MS-B86bl predicts that neutral carbon in an interstitial position in YbCd<sub>2</sub>Sb<sub>2</sub> [P-3m1] (30-atom supercell, elemental reference states) (remark: doubtful: it includes the strain energy of another functional's geometry) has a formation energy of 6.46 eV.

DFT-PBEsol gives a neutral zinc-on-scandium antisite in Sr<sub>2</sub>ScPt<sub>4</sub>Zn<sub>3</sub> [P-4m2] (40-atom supercell, elemental reference states) a formation energy of 0.91 eV.

DFT (LDA) predicts that a neutral tellurium-on-sulfur antisite in Cd<sub>3</sub>ZnSTe<sub>3</sub> [Amm2] (32-atom supercell, elemental reference states) (remark: doubtful: it includes the strain energy of another functional's geometry) has a formation energy of -0.10 eV.

r2SCAN+SOC gives a neutral V-on-P antisite (9-fold site) in HfV6P4 [P-6m2] (33-atom cell, from the pure elements) (remark: doubtful: it includes the strain energy of another functional's geometry) a formation energy of 4.46 eV.